{"formula": "Pb2Mg2STe2Se", "sg": "Amm2", "xc": "HSE", "V/N [Å³/atom]": 29.3}
{"formula": "MgScCu4", "sg": "F-43m", "case": "-2% [111] uniaxial strain", "xc": "GGA-PBEsol", "V/N [Å³/atom]": 13.9}